Calculated properties

| Crystal | Case | Method | Mean Zn bond length inside a domain [Å] | Mean bond length dav of Zn in the domain-wall layer [Å] | ⟨d(Zn)⟩, saddle point of wall motion [Å] |
|---|---|---|---|---|---|
| 180° DW on (31-40) in wurtzite-type ZnO | an IDB* with a kink every 3½ cells, whose step moves those kinks, at +1% biaxial strain across the polar axis | r²SCAN+rVV10 | 1.974 | 1.974 | 1.979 |
| 180° DW on (10-10) in wurtzite-type ZnSe | the zigzag inversion boundary IDB*, at +3% biaxial strain across the polar axis | r²SCAN+rVV10 | 2.479 | 2.480 | 2.464 |